Task: estimate the r²SCAN result for La<sub>6</sub>RhPt<sub>2</sub> (P2<sub>1</sub>/c).
Answer: E<sub>coh</sub> (SOC) 5.07 eV atom⁻¹

Task: estimate the r²SCAN result for Mg<sub>2</sub>ScTaO<sub>6</sub> (R3).
Answer: E<sub>coh</sub> (SOC) 6.47 eV atom⁻¹

Task: estimate the r²SCAN result for CaZrWO<sub>6</sub> (P-31c).
Answer: E<sub>coh</sub> (SOC) 6.64 eV atom⁻¹

Q: What does r²SCAN give for Ta<sub>6</sub>CrMn<sub>5</sub> (Cmmm)?
A: The E<sub>coh</sub> (SOC) is 5.50 eV atom⁻¹.